Simulation summary

We ran HSE06 on a W_Nb center in Nb3Ga2C (space group P4132, #213) (1/12 substitution) (remark: doubtful: it includes the strain energy of another functional's geometry) and found that its substitution energy is 1.39 eV.
When PtSeTe (space group P21/m, #11) is calculated with rev-vdW-DF2 (remark: doubtful: it includes the strain energy of another functional's geometry), the formation energy is -0.35 eV atom⁻¹.
We ran r2SCAN on the SnGe2(110) surface (space group Imma, #74) (4.0 Å layer with hydrogen surface passivation) and found that its ionisation energy is 5.80 eV.
We ran HSE03 on an As_S center (site 1 of 3) in K2Sn2S5 (space group C2/c, #15) (1/20 substitution) and found that its calculated E_LUMO − E_HOMO is 1.283 eV, its total magnetization of the cell is 1 μ_B and its largest atomic spin magnetic moment is 0.521 μ_B.
We ran r2SCAN on a neutral Zr_Zn center in Sc2ZrZn (space group P4/mmm, #123) (32-atom supercell, referenced to the pure elements) and found that its energy of formation is 2.45 eV.
We ran OFR2 on TiAuAl (space group P-6m2, #187) (remark: doubtful: it includes the strain energy of another functional's geometry) and found that its formation energy is -0.48 eV atom⁻¹.
When the Mo4Cr3(100) surface (space group I4/mmm, #139) (4.5 Å thick) is calculated with r2SCAN+rVV10 (remark: doubtful), the electronic density of states near the Fermi level (within about 0.2 eV) is 0.851 states/eV per atom.
We ran HSE06 on a neutral V_O center (4-fold site) in BaZnS2O8 (space group P-3, #147) (36-atom supercell) and found that its average outward displacement of the defect's nearest neighbors is -0.200 Å and its max. displacement of host atoms is 0.200 Å.
When a neutral Pd_Mg center in MgPd4Sb (space group C2/m, #12) (36-atom supercell) is calculated with HSE06, the electronic density of states near the Fermi level (within about 0.4 eV) is 0.313 states/eV per atom.
When Pt2NiAgCu8 (space group P2/m, #10) is calculated with r2SCAN, the a is 5.201 Å, the b is 3.693 Å and the c is 8.180 Å.
When CaBi2ZrO6 (space group R3, #146) is calculated with HSE06, the calculated maximum bandgap in the neighbourhood of the Fermi energy is 4.418 eV and the calculated E_LUMO − E_HOMO is 4.418 eV.
When a neutral V_Mg center (site 1 of 3) in Mg6CrMnO8 (space group P4/mmm, #123) (32-atom supercell) is calculated with OFR2, the electronic density of states near the Fermi level (within about 0.4 eV) is 0.068 states/eV per atom, the spin polarization P close to the Fermi level is 99.97 %, the total magnetization of the cell is 16 μ_B and the largest atomic spin magnetic moment is 4.249 μ_B.
We ran PBEsol+D3(BJ) on Ba4Au3 (space group C2/m, #12) and found that its calculated band-gap energy is 0.00 eV.
When Y3Sb2Te (space group P-3m1) is calculated with r2SCAN, the electronic density of states near the Fermi level (within about 0.2 eV) is 0.301 states/eV per atom.
We ran r2SCAN on W substituting for Si (site 1 of 2) in 4H-SiC (space group P63mc) (1 in 16) and found that its a is 3.105 Å, its c is 10.15 Å, its mean dopant–neighbour distance over the 4 closest atoms is 2.025 Å and its relative change in volume per atom is 2.560 %.
We ran r2SCAN on an In_Si center in Li4Ca2MgSi2N6 (space group C2/m, #12) (1/4 substitution) and found that its a is 5.969 Å, its b is 10.02 Å, its c is 5.655 Å, its mean dopant–neighbour distance over the 4 closest atoms is 2.114 Å and its relative change in volume per atom is 5.452 %.
When the Y2AgSe(110) surface (space group Cmcm, #63) (3.9 Å thick) is calculated with HSEsol (remark: doubtful: it includes the strain energy of another functional's geometry), the γ_surf is 1.22 J/m^2.
We ran PBEsol on a Ge_In center (next to 3 As and 1 Sb) in In2Al6AsSb7 (space group P3m1, #156) (1/6 substitution) and found that its substitution energy is 1.09 eV.
When the Sc3Hf2N4(001) surface (space group C2/m, #12) (20.2 Å thick) is calculated with HISS, the calculated band-gap energy is 0.00 eV.
When a Li_Mg center in MgVI4 (space group R-3m, #166) (1/4 substitution) is calculated with rVV10, the total magnetization of the cell is 11.01 μ_B and the largest atomic spin magnetic moment is 2.646 μ_B.
We ran PBEsol on the TiRh5(100) surface (space group Cmmm, #65) (7.6 Å thick) and found that its electronic density of states near the Fermi level (within about 0.2 eV) is 1.349 states/eV per atom.
When Sc4IrPt2Zn (space group R-3m, #166) is calculated with LDA, the electronic density of states near the Fermi level (within about 0.4 eV) is 0.626 states/eV per atom.
When the Ca2BiF(001) surface (space group P21/c, #14) (10.3 Å thick) is calculated with PBEsol, the γ_surf is 0.34 J/m^2.
We ran HSE06 on the KCNSe(010) surface (space group P21/c, #14) (3.7 Å thick) and found that its EA is 1.39 eV.
We ran LDA (VWN) on PdIn (space group Pm-3m, #221) and found that its electronic density of states near the Fermi level (within about 0.4 eV) is 0.358 states/eV per atom.
When a neutral O_i center in CoPt2Ni2 (space group R3m, #160) (35-atom supercell) is calculated with r2SCAN, the electronic density of states near the Fermi level (within about 0.4 eV) is 0.912 states/eV per atom, the spin polarization P close to the Fermi level is -54.92 %, the total magnetization of the cell is 29.35 μ_B and the largest atomic spin magnetic moment is 2.118 μ_B.
We ran PBEsol on SnGeTe4 (space group I-4) and found that its volume per atom is 33.6 A^3/atom.
We ran optB88-vdW on a free-standing 2D crystal of Ge2SnF8 (space group C2/m, #12) (1 ML) and found that its ionisation energy is 7.37 eV.
When Si substituting for As in Ti4N2AsSb (space group P-6m2) (1 in 4) is calculated with PBEsol, the substitution energy is 0.81 eV.
We ran r2SCAN on a neutral Co_V center in VMnCo4Ga2 (space group R-3m, #166) (32-atom supercell) (remark: doubtful) and found that its electronic density of states near the Fermi level (within about 0.4 eV) is 0.484 states/eV per atom, its spin polarization P close to the Fermi level is 24.43 %, its total magnetization of the cell is 28.28 μ_B and its largest atomic spin magnetic moment is 3.302 μ_B.
When the LaPd2Ga(10-10) surface (space group P63/mmc, #194) (3.8 Å thick) is calculated with r2SCAN, the electronic density of states near the Fermi level (within about 0.2 eV) is 0.719 states/eV per atom.
When a Bi_Si center in HfPdSi (space group Pnma, #62) (1/8 substitution) is calculated with r2SCAN, the a is 6.631 Å, the b is 3.939 Å, the c is 7.640 Å, the mean dopant–neighbour distance over the 9 closest atoms is 2.830 Å and the relative change in volume per atom is 3.803 %.